{"compound": "Mg2O9Sc2Ti2", "space_group": "P-3c1", "method": "r2SCAN+U+rVV10", "total magnetic moment per atom [Bohr magnetons per atom]": 0.00}
{"compound": "hexagonal InNi2", "space_group": "P63/mmc", "method": "r2SCAN", "D_calc [g cm⁻³]": 9.45, "energy above the convex hull of competing phases [meV per atom]": 143, "atomisation energy per atom [eV/atom]": 3.89, "electronic density of states at the Fermi level N(E_F) [per eV per atom]": 0.49}
{"compound": "As4Cd7P12Si8Sn", "space_group": "P1", "method": "r2SCANh", "formation energy from the elements [eV/atom]": -0.21}
{"compound": "B24PtRu15", "space_group": "P3m1", "method": "r2SCAN", "bulk modulus K [GPa]": 311}
{"compound": "BaGa2GeSe6 (BGGSe)", "space_group": "P1", "method": "r2SCAN+rVV10", "volume per atom [A^3/atom]": 26.6}
{"compound": "CuNd2Sn6(0 4 1)", "space_group": "Cmmm", "method": "r2SCAN", "vacuum work function [eV]": 3.89}
{"compound": "BiMg2O4", "space_group": "Pmna", "system": "neutral bismuth vacancy (VBi), bismuth chemical potential at its upper limit", "method": "r2SCAN", "formation energy [eV]": 3.36}
{"compound": "MgO5Zn4", "space_group": "I4/m", "method": "r2SCAN+rVV10", "formation energy from the elements [eV/atom]": -1.88}